DFT results

Task: estimate the r2SCAN meta-GGA result for rhombohedral ordered Sn0.2Ge0.1Si0.7 [R3m] (remark: doubtful: the gap is so narrow that the bands may be inverted).
Answer: harmonic mean of the directional hole effective masses 0.172 m₀

Q: What does r2SCAN+rVV10 give for MgYCu4 [F-43m] (on the lattice of MgYCo4)?
A: The near-Fermi-level density of states (DOS, window half-width ≈ 0.2 eV) is 0.422 states/eV per atom.

In experiments on Ti2CGe (P63/mmc), the resistivity is 30 μΩ cm (211 MAX phase, 300 K).
Q: What does r2SCAN meta-GGA give for MAX-phase Ti2CGe?
A: The ab-plane electron-phonon resistivity at room temperature is 17.04 micro-ohm cm, the phonon-limited resistivity along the c axis at room temperature is 22.67 micro-ohm cm, the total EPC strength λ is 0.362 and the electronic mean free path at room temperature is 7.397 nm.

Task: estimate the r2SCAN meta-GGA result for AlGa3P2Sb2 [C2] (-3% biaxial strain in the (100) plane) (remark: without LO-TO splitting).
Answer: maximum zone-center phonon frequency (no LO-TO splitting) 441 cm⁻¹

Task: estimate the r2SCAN meta-GGA result for orthorhombic distrontium copper trioxide (Sr2CuO3) [Immm] (+1.2% biaxial strain in the (001) plane).
Answer: softest optical mode frequency at q = 0 (negative if unstable) 119.2 cm⁻¹

Q: What does r2SCAN meta-GGA give for tetragonal Ru2AgNi [P4mm]?
A: The atomic volume is 13.8 Å³/atom.

Q: What does r2SCAN meta-GGA give for orthorhombic Ta6TiVCo4 [Amm2]?
A: The ΔH_f is -0.15 eV per atom.

Q: What does DFT-LDA give for cubic Zr4CN3 [Pm-3m]?
A: The ΔH_f is -1.92 eV per atom.

Q: What does MEAM (force field) give for cubic CrMn2Ni [Fm-3m] (+3.6% biaxial strain in the (001) plane) (remark: without LO-TO splitting)?
A: The maximum zone-center phonon frequency (no LO-TO splitting) is 252 cm⁻¹.

Task: estimate the DFT (PBEsol) result for orthorhombic Ti4NiPd [Cmmm] (on the lattice of Ti4PdAu).
Answer: near-Fermi-level density of states (DOS, window half-width ≈ 0.2 eV) 0.918 states/eV per atom

Q: What does PET-OMAD-S (machine-learned potential) give for tetragonal KMgP [P4/nmm]?
A: The ΔH_f is -0.66 eV per atom.

When unstrained Bi2Se3 (R-3m) is measured, the band gap is 0.3 eV (298 K).
Task: estimate the r2SCANh+SOC result for monoclinic dibismuth triselenide (Bi2Se3) [P2_1/m] (-1.5% biaxial strain in the (100) plane).
Answer: calculated min. direct gap 1.090 eV, E_strained − E_unstrained 2.666 meV/atom and average in-plane stress (tensile positive) -0.895 GPa

Q: What does r2SCAN meta-GGA give for orthorhombic Ag2HgGeSe2Te2 [Fmm2] (-3% uniaxial strain along [100])?
A: The E_strained − E_unstrained is 2.857 meV/atom and the uniaxial stress σ (positive in tension) is -1.059 GPa.

Q: What does PET-OMat-S+D3(BJ) (machine-learned potential) give for ScI3 [R-3] (-3% biaxial strain in the (0001) plane) (remark: without LO-TO splitting)?
A: The maximum zone-center phonon frequency (no LO-TO splitting) is 267 cm⁻¹.

Q: What does HSEsol give for cubic ordered MgZn0.25Cd0.75Ga [P-43m]?
A: The calculated E_gap is 0.00 eV.

Task: estimate the DFT-LDA result for tetragonal Sc3Zr [P4/mmm].
Answer: bulk modulus B_0 68 GPa

Task: estimate the r2SCAN meta-GGA result for trigonal discandium carbide (Sc2C) [P-3m1] (-1% biaxial strain in the (0001) plane) (remark: without LO-TO splitting).
Answer: maximum zone-center phonon frequency (no LO-TO splitting) 491 cm⁻¹

Q: What does DFT (PBEsol) give for orthorhombic ordered Ba0.5Sr0.5Fe2PAs [Amm2]?
A: The ΔH_f is -0.76 eV per atom.

Q: What does r2SCAN meta-GGA give for cubic TaNiCuAl [F-43m]?
A: The near-Fermi-level density of states (DOS, window half-width ≈ 0.2 eV) is 0.436 states/eV per atom, the average Fermi velocity is 4.739 10⁵ m/s, the G_Hill is 62.07 GPa, the E_Hill is 168.2 GPa, the C11 is 237.3 GPa and the C12 is 171.2 GPa.

Task: estimate the HSE06 hybrid DFT result for trigonal BaCdCu2P2 [P-3m1] (on the lattice of BaMgCu2P2) (remark: doubtful).
Answer: calculated E_gap 0.20 eV

Q: What does PET-OMAD-S+D3(BJ) (machine-learned potential) give for trigonal Sc2InY3N6 [P-3m1]?
A: The G_Hill is 119.0 GPa, the E_Hill is 293.6 GPa, the C11 is 351.5 GPa, the C12 is 103.0 GPa, the C13 is 100.4 GPa and the C33 is 344.0 GPa.

Q: What does r2SCAN+SOC give for tetragonal BaCu2AlS4 [I-42m]?
A: The ΔH_f is -1.14 eV per atom.

Q: What does HSE06 hybrid DFT give for ZnPt2In [Pmm2] (+1% biaxial strain in the (010) plane, other dimensions held) (remark: without LO-TO splitting)?
A: The maximum zone-center phonon frequency (no LO-TO splitting) is 183 cm⁻¹.

Task: estimate the MS-B86bl result for BeO [F-43m].
Answer: relative energy E_rel (reference: P42/mnm structure) -4.59 meV/atom

Q: What does revPBE0 give for SrB2Se4 [Cccm] (on the lattice of SrB2S4)?
A: The calculated min. direct gap is 3.095 eV.

Task: estimate the DFT (PBEsol) result for AuNiO2 [R-3m] (remark: without LO-TO splitting).
Answer: maximum zone-center phonon frequency (no LO-TO splitting) 570 cm⁻¹

Q: What does DFT-LDA give for half-Heusler TiPtGe (-1% uniaxial strain along [001])?
A: The softest optical mode frequency at q = 0 (negative if unstable) is 203.2 cm⁻¹.

Q: What does mBEEF give for Mo2Nb3N5 [P-6m2]?
A: The ΔH_f is -0.82 eV per atom.

Task: estimate the DFT-LDA result for rhombohedral hafnium(IV) selenide (HfSe2) [R-3m] (-1.5% biaxial strain in the (0001) plane).
Answer: E_strained − E_unstrained 4.042 meV/atom and average in-plane stress (tensile positive) -1.834 GPa

Q: What does GW (G0W0@r2SCAN) give for CsKZn2P2 [P-3m1]?
A: The calculated min. direct gap is 1.650 eV.

Task: estimate the DFT (PBEsol) result for Ga5N4Sb [Cm].
Answer: atomic volume 13.8 Å³/atom

Q: What does PET-OMat-S (machine-learned potential) give for TaNi2Al3 [P4/mmm]?
A: The softest optical mode frequency at q = 0 (negative if unstable) is 104.2 cm⁻¹.